Simulation summary

Formula	Symmetry	System	Method	Result
MoTa	Imma, orthorhombic	-	MACE-MPA-0 (machine-learned potential)	formation energy -0.18 eV/atom
SnTiZr	P4/nmm, tetragonal	-	r2SCAN meta-GGA	resistivity from phonons at 300 K (in the basal plane) 33.52 μΩ cm; resistivity from phonons at 300 K (along c) 167.7 μΩ cm; electron-phonon coupling constant λ 0.435; electrons' mean free path at 300 K 3.212 nm
HfZrPb<sub>2</sub>O<sub>6</sub>	R3m, rhombohedral	-	DFT (PBEsol)	hole mass (harmonic mean over directions) 0.872 m_e; shear modulus (Hill average) 58.79 GPa; Young's modulus (Hill average) 154.0 GPa; elastic constant C11 242.2 GPa; elastic constant C12 105.5 GPa
Si<sub>4</sub>C<sub>3</sub>Ge	I-42m, tetragonal	+0.5% uniaxial strain along [110]	DFT (PBEsol)	energy relative to the unstrained cell 0.282 meV/atom; uniaxial stress, positive in tension 1.522 GPa
BaSrPb2O6	Imm2	-	LMBJ	calculated smallest direct gap 0.729 eV
CdHgS2	R3m	-	HSE06 hybrid DFT	lowest optical phonon at the zone centre (negative if imaginary) 24.97 cm⁻¹
CaBa<sub>4</sub>Te<sub>5</sub>	R-3m, rhombohedral	-	HSE06 hybrid DFT	calculated smallest direct gap 2.804 eV
Ti<sub>2</sub>HfSiC<sub>4</sub>	P3m1, trigonal	+1.6% biaxial strain in the (0001) plane, other dimensions held	r2SCAN meta-GGA	lowest optical phonon at the zone centre (negative if imaginary) 81.81 cm⁻¹